DFT results

Compound; Symmetry; Theory; Width of hyperbolic range [eV]; Mean interband ε2 from 800 to 2500 nm
SrLa5Au6; Cmmm; r2SCAN; 0.00; 24
Zr4RuPd; Cmmm; r2SCAN; 0.00; 44
tetragonal Ni5Zn2GeB2; No. 127; r2SCAN; 0.00; 41
Y6Se3S2; R-3m; r²SCAN+rVV10; 0.00; 37
orthorhombic Ca4Cu3Si; No. 25; r2SCAN; 0.00; 26
hexagonal Sr2Mg6Zn3; No. 189; r2SCAN; 0.00; 42
monoclinic Sr2Pd3Ge2; No. 12; r2SCAN; 0.14; 28
tetragonal Sc2NiRh; No. 123; r2SCAN; 0.00; 33
rhombohedral IrPtCu2; No. 166; r2SCAN; 0.00; 45
orthorhombic CaMg2Au; No. 63; r2SCAN; 0.00; 38
Sc2Ag2Ga3; Cmcm; r2SCAN; 0.00; 34
Li4Pd2TlGe; P-4m2; r2SCAN; 0.00; 33
La6SnBi; P4/mmm; r2SCAN; 0.00; 42
SrPd2Si2; I4/mmm; r2SCAN; 0.00; 26
SrMg3Ag9; C2/m; r2SCAN; 0.00; 50
orthorhombic Mg3Ir2Cu; No. 65; r2SCAN; 0.00; 37
hexagonal Fe; No. 194; r2SCAN; 0.00; 29
Y3RuPd2; P4/mmm; r2SCAN; 0.00; 33
Mg5IrAg; P4/mmm; r2SCAN; 0.00; 33
orthorhombic YZn10Al2; No. 69; r2SCAN; 0.00; 50
rhombohedral Sr3MgZn8; No. 160; r2SCAN; 0.00; 56
monoclinic La2AgIn2; No. 12; r2SCAN; 0.00; 32
Ca2MgPt3; R-3m; r2SCAN; 0.00; 36
hexagonal LaNi2Rh3; No. 191; r2SCAN; 0.00; 54
Pd8P2S; C2/m; r2SCAN; 0.00; 38
hexagonal TiCuZn; No. 187; r2SCAN; 0.00; 44
tetragonal ZrPd14Ag; No. 123; r2SCAN; 0.00; 53
hexagonal YPd2Pt3; No. 191; r2SCAN; 0.00; 41
tetragonal NiRhZn2; No. 123; r2SCAN; 0.00; 26
tetragonal Sr2Pd3CuSi4; No. 115; r2SCAN; 0.00; 34
tetragonal Y2MgIr3Ge4; No. 115; r2SCAN; 0.00; 35
tetragonal Hf2TiPt; No. 123; r2SCAN; 0.00; 41